Calculated properties

6H-ZnS by GGA-PBEsol → a-axis lattice constant 3.785 Å, unit-cell parameter c 18.57 Å, calculated density 4.214 g/cc, nearest-neighbor distance averaged over all atoms 2.318 Å, minimum nearest-neighbour distance 2.318 Å [lab value: a = 3.82, c = 18.72 Å (6H), density = 4.099 g/cm³ (6H)]
NbSiC2 (P3m1, trigonal), Zr at the Nb position (Zr_Nb) (site 1 of 2), 1 out of 8 by r²SCAN → D(E) averaged from about 0.4 eV below to about 0.4 eV above EF 0.297 states/eV per atom
cubic perovskite BaZrO3, vanadium at the Zr position, 1 out of 8 by GGA-PBEsol → total spin moment ms of the cell 1.002 μ_B
Ni3S2 (R32, rhombohedral) by GGA-PBEsol → a-axis lattice constant 5.640 Å, unit-cell parameter c 7.008 Å, calculated density 6.198 g/cc, nearest-neighbor distance averaged over all atoms 2.217 Å, minimum nearest-neighbour distance 2.217 Å [lab value: a = 5.746, c = 7.134 Å (heazelwoodite, rhombohedral), density = 5.87 g/cm³ (heazlewoodite, calculated from X-ray cell)]